{"compound": "AgInSe", "space_group": "Cmcm", "system": "on the lattice of KInSe", "method": "r2SCAN", "density of states within about 0.2 eV of the Fermi level [states/eV per atom]": 0.177}